First-principles data

1. Mn2FeGe [P4/mmm]: DFT (PBEsol) speed of sound (longitudinal, polycrystalline) 6.396 km s⁻¹, polycrystalline shear wave velocity 3.492 km s⁻¹, Debye temperature from elastic constants 511.8 K
2. Br4F4KRb3 [Amm2]: HSE06 hybrid DFT speed of sound (longitudinal, polycrystalline) 2.825 km s⁻¹, polycrystalline shear wave velocity 1.386 km s⁻¹, Debye temperature from elastic constants 154.6 K
3. Ca2MoCuN2 [Pmmm]: DFT (PBEsol) (remark: doubtful: it relaxed to a cell whose proportions differ from the given one's by over 8%) speed of sound (longitudinal, polycrystalline) 6.120 km s⁻¹, polycrystalline shear wave velocity 3.445 km s⁻¹, Debye temperature from elastic constants 453.0 K
4. CNRu2Ti2 [Imm2]: DFT (PBEsol) speed of sound (longitudinal, polycrystalline) 6.728 km s⁻¹, polycrystalline shear wave velocity 3.582 km s⁻¹, Debye temperature from elastic constants 526.3 K
5. Mo4ScTa [F-43m]: PET-MAD-S 1.6 (machine-learned potential) speed of sound (longitudinal, polycrystalline) 5.037 km s⁻¹, polycrystalline shear wave velocity 2.621 km s⁻¹, Debye temperature from elastic constants 337.6 K
6. InGaN2 [Cm]: r2SCAN meta-GGA speed of sound (longitudinal, polycrystalline) 6.359 km s⁻¹, polycrystalline shear wave velocity 3.440 km s⁻¹, Debye temperature from elastic constants 480.8 K
7. Ag2B2S3Se [P1]: DFT (PBEsol) speed of sound (longitudinal, polycrystalline) 3.426 km s⁻¹, polycrystalline shear wave velocity 1.892 km s⁻¹, Debye temperature from elastic constants 232.3 K
8. CoMg3Mn6O16 [P3m1]: DFT (PBEsol) (remark: not the ground state) speed of sound (longitudinal, polycrystalline) 7.435 km s⁻¹, polycrystalline shear wave velocity 3.900 km s⁻¹, Debye temperature from elastic constants 601.8 K
9. AlPd9Sn2 [P-3m1]: DFT (PBEsol) speed of sound (longitudinal, polycrystalline) 4.855 km s⁻¹, polycrystalline shear wave velocity 2.297 km s⁻¹, Debye temperature from elastic constants 310.4 K
10. Ni5Ge [Cmmm]: DFT (PBEsol) speed of sound (longitudinal, polycrystalline) 5.935 km s⁻¹, polycrystalline shear wave velocity 2.965 km s⁻¹, Debye temperature from elastic constants 448.8 K
11. Ag2BPt6 [Fm-3m]: PET-MAD-S 1.6 (machine-learned potential) speed of sound (longitudinal, polycrystalline) 3.780 km s⁻¹, polycrystalline shear wave velocity 1.603 km s⁻¹, Debye temperature from elastic constants 218.3 K
12. Ag2Co3Sn [C2/m]: DFT (PBEsol) speed of sound (longitudinal, polycrystalline) 4.395 km s⁻¹, polycrystalline shear wave velocity 1.976 km s⁻¹, Debye temperature from elastic constants 272.8 K
13. CaIrRh3Y [R3m]: DFT (PBEsol) speed of sound (longitudinal, polycrystalline) 5.096 km s⁻¹, polycrystalline shear wave velocity 2.629 km s⁻¹, Debye temperature from elastic constants 339.2 K
14. Li5NaPo2Te [Imm2]: DFT (PBEsol) speed of sound (longitudinal, polycrystalline) 3.095 km s⁻¹, polycrystalline shear wave velocity 1.783 km s⁻¹, Debye temperature from elastic constants 200.6 K
15. Ag4CaMg [F-43m]: MACE-MPA-0 (machine-learned potential) speed of sound (longitudinal, polycrystalline) 3.641 km s⁻¹, polycrystalline shear wave velocity 1.840 km s⁻¹, Debye temperature from elastic constants 221.5 K
16. AlAsB2GaSb3 [Pm]: DFT (PBEsol) speed of sound (longitudinal, polycrystalline) 5.079 km s⁻¹, polycrystalline shear wave velocity 2.986 km s⁻¹, Debye temperature from elastic constants 353.7 K
17. AgAsCa2 [Fm-3m]: MACE-MPA-0 (machine-learned potential) speed of sound (longitudinal, polycrystalline) 3.684 km s⁻¹, polycrystalline shear wave velocity 1.917 km s⁻¹, Debye temperature from elastic constants 220.6 K
18. C2NTi6Zr3 [C2/m]: DFT (PBEsol) speed of sound (longitudinal, polycrystalline) 6.598 km s⁻¹, polycrystalline shear wave velocity 3.719 km s⁻¹, Debye temperature from elastic constants 497.5 K
19. N6Nb5Ta [P-62m]: DFT (PBEsol) speed of sound (longitudinal, polycrystalline) 8.095 km s⁻¹, polycrystalline shear wave velocity 4.729 km s⁻¹, Debye temperature from elastic constants 714.4 K
20. AlIrMgZr [F-43m]: PET-OMat-S (machine-learned potential) speed of sound (longitudinal, polycrystalline) 5.130 km s⁻¹, polycrystalline shear wave velocity 2.683 km s⁻¹, Debye temperature from elastic constants 349.1 K
21. Ag2AlBSeTe3 [P1]: DFT (PBEsol) speed of sound (longitudinal, polycrystalline) 3.819 km s⁻¹, polycrystalline shear wave velocity 1.873 km s⁻¹, Debye temperature from elastic constants 213.6 K
22. BaGeIn2Mg [Imm2]: DFT (PBEsol) speed of sound (longitudinal, polycrystalline) 3.429 km s⁻¹, polycrystalline shear wave velocity 1.802 km s⁻¹, Debye temperature from elastic constants 200.7 K
23. B2Mo [Pmmn]: DFT (PBEsol) speed of sound (longitudinal, polycrystalline) 9.239 km s⁻¹, polycrystalline shear wave velocity 5.626 km s⁻¹, Debye temperature from elastic constants 877.5 K; vs observed: B2Mo (phase not stated): Debye temperature = 534 K (calorimetric, low-temperature heat capacity)
24. GeMg4N8Sn3 [P1]: DFT (PBEsol) speed of sound (longitudinal, polycrystalline) 6.667 km s⁻¹, polycrystalline shear wave velocity 3.637 km s⁻¹, Debye temperature from elastic constants 508.7 K